First-principles data

1. monoclinic HfO2 (P21/c), Ir on Hf's site, net spin 1 μB at charge 0 and 0 μB at charge -1: r2SCAN meta-GGA (remark: the host also self-traps holes; from an extrapolated curve; such barriers missed their lab check, and real ones can be far lower) hole capture barrier E_b (classical, CCD, initial charge state q = -1) 0.53 eV
2. InGaZnO₄ (P2/m), Se substituting for O, ordered cations, at the O site with nearest neighbours 2 Ga + 2 Zn (d_avg = 2.03 Å), spin moment 0 μB in the +2 charge state and 1 μB in the +1 charge state: HISS (remark: one charge is never the lowest (negative U); one vibration describes it poorly; from an extrapolated curve; such barriers missed their lab check, and real ones can be far lower) classical electron trapping barrier from configuration-coordinate potential energy curves, defect charge +2 before capture 0.14 eV, activation barrier for capture of an electron at charge +2, Marcus model 0.02 eV, hole capture barrier from Marcus theory (initial charge state +1) 0.04 eV
3. zinc-blende SiGe (F-43m), B on Ge's site next to a vacancy of Si, an ordered alloy, net spin 1 μB at charge 0 and 2 μB at charge -1: HSE06 hybrid DFT (remark: the spin is unsure; from an extrapolated curve; such barriers missed their lab check, and real ones can be far lower) classical electron trapping barrier from configuration-coordinate potential energy curves, defect charge 0 before capture 0.44 eV
4. β-Ga₂O₃, N substituting for O, O site in a shell of 3 Ga, mean radius 1.87 Å, charge states +1 and 0 with net moments of 0 μB and 1 μB respectively: r2SCAN meta-GGA (remark: a lower electronic state was found; from an extrapolated curve; such barriers missed their lab check, and real ones can be far lower) classical electron trapping barrier from configuration-coordinate potential energy curves, defect charge +1 before capture 0.12 eV
5. wurtzite GaN (P6₃mc), interstitial F atom, M_tot = 1 μ_B at q = 0, M_tot = 0 μ_B at q = -1: HISS (remark: one charge is never the lowest (negative U); such barriers missed their lab check, and real ones can be far lower) classical electron trapping barrier from configuration-coordinate potential energy curves, defect charge 0 before capture 0.39 eV
6. hexagonal La₂O₃, La vacancy, total magnetic moment 1 μB for q = 0 and 0 μB for q = -1, metastable configuration at q = -1: HISS (remark: the same atoms are lower as another defect; such barriers missed their lab check, and real ones can be far lower) classical electron trapping barrier from configuration-coordinate potential energy curves, defect charge 0 before capture 1.19 eV, activation barrier for capture of an electron at charge 0, Marcus model 1.17 eV
7. α-quartz SiO2 (P3221), vanadium (V, which isn't a vacancy) on Si's site, net spin 0 μB at charge +1 and 1 μB at charge 0: HISS (remark: such barriers missed their lab check, and real ones can be far lower) hole capture barrier E_b (classical, CCD, initial charge state q = 0) 0.63 eV, hole capture barrier from Marcus theory (initial charge state 0) 0.56 eV
8. beta-Si₃N₄, Si antisite on the N site, on N bonded to 3 Si at 1.73 Å on average, magnetization 1 μB per cell at charge 0 and 0 μB per cell at charge -1, not the lowest-energy form at charge -1: DD-r²SCAN (remark: one charge is never the lowest (negative U); such barriers missed their lab check, and real ones can be far lower) classical electron trapping barrier from configuration-coordinate potential energy curves, defect charge 0 before capture 0.64 eV, activation barrier for capture of an electron at charge 0, Marcus model 0.63 eV
9. sinoite (Si₂N₂O), Sn substituting for Si, M_tot = 1 μ_B at q = -1, M_tot = 0 μ_B at q = -2: HSE06 hybrid DFT (remark: one charge is never the lowest (negative U); one vibration describes it poorly; such barriers missed their lab check, and real ones can be far lower) classical electron trapping barrier from configuration-coordinate potential energy curves, defect charge -1 before capture 0.03 eV, activation barrier for capture of an electron at charge -1, Marcus model 0.00 eV, hole capture barrier from Marcus theory (initial charge state -2) 0.72 eV
10. 4H-SiC, complex of B substituting for Si and a C vacancy, at the hexagonal C site and the quasi-cubic Si site, total magnetic moment 0 μB (charge +1) and 1 μB (charge 0), metastable state of charge +1: DD-r²SCAN (remark: from an extrapolated curve; such barriers missed their lab check, and real ones can be far lower) classical electron trapping barrier from configuration-coordinate potential energy curves, defect charge +1 before capture 0.69 eV
11. diamond cubic Si, Be substitutional, M_tot = 1 μ_B at q = -1, M_tot = 0 μ_B at q = -2: HISS (remark: from an extrapolated curve; such barriers missed their lab check, and real ones can be far lower) hole capture barrier E_b (classical, CCD, initial charge state q = -2) 0.43 eV
12. alpha-Al₂O₃ (R-3c), Pd substituting for Al, M_tot = 1 μ_B at q = -2, M_tot = 0 μ_B at q = -3: DD-r²SCAN (remark: such barriers missed their lab check, and real ones can be far lower) classical electron trapping barrier from configuration-coordinate potential energy curves, defect charge -2 before capture 0.03 eV, activation barrier for capture of an electron at charge -2, Marcus model 0.04 eV
13. w-AlN, interstitial H atom, total magnetic moment 0 μB for q = +1 and 1 μB for q = 0, metastable configuration at q = 0: HSE06 hybrid DFT (remark: one charge is never the lowest (negative U); such barriers missed their lab check, and real ones can be far lower) hole capture barrier E_b (classical, CCD, initial charge state q = 0) 2.25 eV
14. diamond-cubic Ge (Fd-3m), Ag substitutional, M_tot = 1 μ_B at q = -2, M_tot = 0 μ_B at q = -3: HSE06 hybrid DFT (remark: such barriers missed their lab check, and real ones can be far lower) classical electron trapping barrier from configuration-coordinate potential energy curves, defect charge -2 before capture 0.01 eV, activation barrier for capture of an electron at charge -2, Marcus model 0.01 eV, hole capture barrier from Marcus theory (initial charge state -3) 1.27 eV
15. monoclinic ZrO₂, Rh substituting for Zr, M_tot = 1 μ_B at q = 0, M_tot = 0 μ_B at q = -1: HSE06 hybrid DFT (remark: such barriers missed their lab check, and real ones can be far lower) classical electron trapping barrier from configuration-coordinate potential energy curves, defect charge 0 before capture 1.96 eV, activation barrier for capture of an electron at charge 0, Marcus model 2.16 eV
16. bixbyite In₂O₃ (Ia-3), Li substituting for In, In site in a shell of 6 O, mean radius 2.19 Å, charge states +1 and 0 with net moments of 1 μB and 0 μB respectively: HISS (remark: the same atoms are lower as another defect; the carrier changes its orbital on the way; such barriers missed their lab check, and real ones can be far lower) classical electron trapping barrier from configuration-coordinate potential energy curves, defect charge +1 before capture 0.27 eV, activation barrier for capture of an electron at charge +1, Marcus model 0.38 eV